Calculated properties

| crystal | symmetry | case | functional | remark | result | expt. |
|---|---|---|---|---|---|---|
| P4Ta2O11 | P-1 | - | GW (G0W0@r²SCAN) | - | calculated minimum vertical band gap 4.390 eV | - |
| C8H6N2O2Se4 | P-1 | at the lattice parameters of C8H6N2O2S4 | HSE06+D3(BJ) | - | calculated minimum vertical band gap 1.174 eV; hole effective mass mh* harmonically averaged over directions 0.423 mₑ | - |
| ordered In0.6Ga0.4Sb | I-4m2 | [110]–[001] shear strain: +1.5% | DFT-HSE06 | - | calculated minimum vertical band gap 0.260 eV | - |
| Ca8Te3SeH8 | C2/m | - | DFT-HSE06 | - | calculated minimum vertical band gap 2.056 eV | - |
| SnO | Pmn2_1 | - | r²SCAN+D3(BJ) | - | calculated minimum vertical band gap 2.361 eV | SnO (P4/nmm): smallest direct gap = 2.5 eV |
| InSiTe3 | P-31m | - | HSE06+D3 | - | calculated minimum vertical band gap 1.315 eV | - |
| Sr3Sb2O4Te2 | R-3m | - | DFT (LDA) | - | calculated minimum vertical band gap 1.480 eV | - |
| C8H12S4 | P-1 | under 4.5 GPa | HSE06+D3 | - | calculated minimum vertical band gap 2.579 eV | - |
| ordered Ge0.2Si0.8C | Cm | - | HSE06@PBE | - | calculated minimum vertical band gap 2.941 eV | - |
| Cd2PbS3 | P-3m1 | at the lattice parameters of Mg2PbS3 | SCAN | - | calculated minimum vertical band gap 1.702 eV | - |
| C6H2Br2N2O | P2_12_12_1 | - | HSE06+D3(BJ) | - | calculated minimum vertical band gap 2.861 eV | - |
| CaZn2O3 | P3m1 | - | HSE06@PBE | - | calculated minimum vertical band gap 2.938 eV | - |
| BaCaSc4O8 | F-43m | - | GW (G0W0@r²SCAN) | - | calculated minimum vertical band gap 6.140 eV | - |
| Rb2NaNF6 | Fm-3m | at the lattice parameters of Cs2NaNF6 | evGW0@r²SCAN | - | calculated minimum vertical band gap 6.167 eV | - |
| CdCN2 | R-3m | [11-20]–[0001] shear strain: +1.2% | DFT-r2SCAN | - | calculated minimum vertical band gap 2.771 eV | - |
| α-cristobalite GeO2 | - | [100]–[001] shear strain: +3.6% | DFT-HSE06 | - | calculated minimum vertical band gap 5.524 eV; hole effective mass mh* harmonically averaged over directions 2.852 mₑ; E_strained − E_unstrained 3.003 meV/atom; shear stress σs 1.712 GPa | unstrained GeO2 (rutile, P42/mnm): band gap = 4.68 eV |
| Ag2SbInSe4 | Ama2 | - | DFT-PBEsol | doubtful: the gap is so narrow that the bands may be crossed or inverted | calculated minimum vertical band gap 0.304 eV | - |
| ordered Mg0.5Zn0.5Se | Pmc2_1 | - | DFT-HSE06 | - | calculated minimum vertical band gap 2.945 eV; hole effective mass mh* harmonically averaged over directions 0.441 mₑ | - |
| Pb5SnSe6 | P-3m1 | +3% uniaxial strain along [0001] | DFT-r2SCAN | - | calculated minimum vertical band gap 0.450 eV | - |
| Sb4TeSe3I4 | P3m1 | - | LDA+SOC | - | calculated minimum vertical band gap 0.769 eV | - |
| Cd2Sn2PSb3 | C2 | -2.4% biaxial strain in the (001) plane | DFT-HSE06 | - | calculated minimum vertical band gap 0.302 eV | - |
| Tl2Ni3Se4 | Fmmm | [010]–[100] shear strain: +1.2% | HSE12 | - | calculated minimum vertical band gap 1.379 eV | - |
| tetragonal KNbO3 | - | - | DD-RSH-CAM | - | calculated minimum vertical band gap 4.804 eV | - |
| I2Br | C2 | uniaxially strained by -1% along [100] | GW (G0W0@HSE06) | doubtful: the step to a band edge, which was taken from another method's bands, may not hold here | calculated minimum vertical band gap 3.179 eV | - |